When FePdGa3 (P3m1) is calculated with r2SCAN meta-GGA, the shear modulus is 45 GPa and the Young's modulus is 120 GPa.
When FeCo4Ga (C2/m) is calculated with r2SCAN meta-GGA, the shear modulus is 86 GPa and the Young's modulus is 223 GPa.